{"compound": "α-cristobalite SiO2(101) with 4.9 OCH3 per nm²", "system": "etch step (*O)3Si(OCH3) + HF(g) + H2O(g) → (*O)3SiF + CH3OH(g) + H2O(g) (HF replacing OCH3, with H2O as the proton's relay), 1.63 nm² cell", "method": "HSE06-D3(BJ)//r2SCAN+rVV10", "remark": "r2SCAN+rVV10 missed its lab check on barriers", "activation energy E_a with respect to the adsorbed reactant state [eV]": 1.06, "ΔE‡ measured from the separated reactants [eV]": -0.03, "ΔE‡_rev (adsorbed products → TS) [eV]": 0.20, "overall E_a (max. rise from any state to a later one, incl. desorption) [eV]": 1.06}
{"compound": "β-Si3N4(0001) at surface densities of 6.0 F nm⁻² and 6.0 NH nm⁻²", "system": "etch step (*N)SiF3 + HF(g) → *NH + SiF4(g) (HF breaking the last Si-N back bond; once the site has reacted with 2 HF), in-plane cell area of 1.50 nm²", "method": "r2SCAN+rVV10", "remark": "this method missed its lab check on barriers", "activation energy E_a with respect to the adsorbed reactant state [eV]": 1.12, "ΔE‡ measured from the separated reactants [eV]": 0.75, "ΔE‡_rev (adsorbed products → TS) [eV]": 1.80}
{"compound": "Ge(100)-(2×1), with one Br on each dimer atom", "system": "etch step Br2(g) → Br (on a further Ge) + Br (on the site's neighbour Ge and the site's own Ge), with the surface's Ge-Ge (the named bond) parted (the first reaction of Br2 near the Ge-Ge back bond of (*Ge)2(*GeBr)GeBr), 1.28 nm² cell", "method": "r2SCAN+rVV10", "remark": "this method missed its lab check on barriers; a higher saddle may lie on the way; another bond may react more easily", "activation energy E_a with respect to the adsorbed reactant state [eV]": 1.06, "ΔE‡ measured from the separated reactants [eV]": 0.80, "reverse activation barrier [eV]": 1.09, "largest energy rise from any state to a later one on the reaction profile (overall barrier) [eV]": 1.06}
{"compound": "Si(100)-(2×1), with one H on each dimer atom", "system": "reaction Si-H* + PCl3 → Si-PCl2* + HCl (ligand exchange on a hydrogen-ended surface), 1.18 nm² cell", "method": "rev-vdW-DF2//r2SCAN+rVV10", "remark": "not checked against measurements; a lower path may exist", "reaction barrier with respect to the adsorbed initial state [eV]": 1.62, "E(TS) − E(separated reactants) [eV]": 1.30, "ΔE‡_rev (adsorbed products → TS) [eV]": 1.62, "overall E_a (max. rise from any state to a later state, incl. desorption) [eV]": 1.62}